DFT results

1. (110) RuNiGaAl surface (space group No. 99), 6.3 Å thick: PBE (remark: doubtful: it includes the strain energy of another functional's geometry) surface energy γ 1.59 J m⁻²
2. FeNiSi2 (space group P21), (100) surface, 8.9 Å film: PBE (remark: doubtful) surface energy γ 1.57 J m⁻²
3. NaHS (space group P21/m), (100) surface, 11.3 Å film: LDA surface energy γ 0.35 J m⁻²
4. (10-10) TaTiB2 surface (space group No. 166), 3.7 Å thick: AM05 (remark: doubtful: it includes the strain energy of another functional's geometry) surface energy γ 3.30 J m⁻²
5. α-quartz SiO2 (space group P3221), (0001) surface, 9.1 Å film: PBE (remark: doubtful: it includes the strain energy of another functional's geometry) surface energy γ 2.22 J m⁻²; vs experiment: SiO2 (quartz, P3121): mean surface energy 0.78 J/m² (powder)
6. (0001) Fe2Ni surface (space group No. 164), 7.2 Å thick: MACE-MPA-0 (machine-learned potential) surface energy γ 2.54 J m⁻²
7. (100) perovskite calcium ruthenium trioxide surface, 5.5 Å thick: PBE (remark: doubtful: it includes the strain energy of another functional's geometry) surface energy γ 1.19 J m⁻²
8. (11-20) ordered Sc0.5Al0.5N surface (space group No. 166), 9.1 Å thick: PBEsol surface energy γ 2.81 J m⁻²